Calculated properties

* zincblende SiC, Si-site Be, q = -1, S = 1/2, n_def = 1 × 10²⁰ cm⁻³, T = 300 K, RTA solution, no scattering by free electrons or holes: HSE06 (partly with r2SCAN force constants) + T-matrix and Boltzmann transport (remark: the same calculation in r2SCAN missed its lab check on dopants that give free carriers; the defect's scattering is probably a little low; leaves out scattering by the defect's spin or reorientation; may not be converged in the phonon mesh; from a small supercell, whose images affect the defect strongly) frequency below which phonons carry 50% of the heat 3.7 THz, Λph at 50% cumulative κph 820 nm